First-principles data

* Mg3ZnCd4S8 [Pm, #6]: DFT-LDA density 3.889 g/cm^3, mean nearest-neighbour distance 2.411 angstrom, lattice parameter along the a axis 6.939 angstrom, lattice constant b 3.997 angstrom, c-axis length 13.00 angstrom, cell angle beta (conventional cell) 90.00 deg
* Al5Sb4As [I-4]: GGA-PBE density 4.021 g/cm^3, mean nearest-neighbour distance 2.598 angstrom, lattice parameter along the a axis 9.689 angstrom, c-axis length 6.131 angstrom, average distance d_avg from Sb to the 4 nearest atoms 2.692 angstrom
* Sn4Se7S [R3m]: GGA-PBEsol density 5.636 g/cm^3, mean nearest-neighbour distance 2.671 angstrom, lattice parameter along the a axis 7.584 angstrom, c-axis length 18.80 angstrom, average distance d_avg from S to the 3 nearest atoms 2.597 angstrom, average distance d_avg from Se to the 3 nearest atoms 2.711 angstrom
* Sn3Ge5Si4C4 [Cm, #8]: r²SCAN density 5.510 g/cm^3, mean nearest-neighbour distance 2.126 angstrom, lattice parameter along the a axis 9.962 angstrom, lattice constant b 6.212 angstrom, c-axis length 8.568 angstrom, cell angle beta (conventional cell) 90.23 deg